Computed values

wurtzite Zn0.67Mg0.33O with silicon substituted on 2.08% of cation sites and a compensating cation-vacancy concentration of 2.08% of cation sites, stress-free, one quasi-random Zn30Mg16SiO48 cell
functional: LDA
remark: not checked against measurements
electromechanical coupling coefficient k_t²: 12.6 %

wurtzite-type AlN with beryllium substituted on 4.17% and titanium on 4.17% of the cation sites, stress-free, one quasi-random Al44Be2Ti2N48 cell
functional: r2SCAN
remark: the same calculation in r2SCAN+rVV10 missed its lab check
electromechanical coupling coefficient k_t²: 6.6 %

wurtzite ZnO doped with 8.33% Co on the cation sites, stress-free, one quasi-random Zn44Co4O48 cell
functional: HSE06
remark: not checked against measurements
electromechanical coupling coefficient k_t²: 7.0 %